DFT results

At the GGA-PBE level, Al3 Ga2 In1 N6 (Pm) shows an energy of mixing ΔE_mix (reference states: InGa5N6 and InAl5N6, both in space group Pm) of -3.219 meV/atom.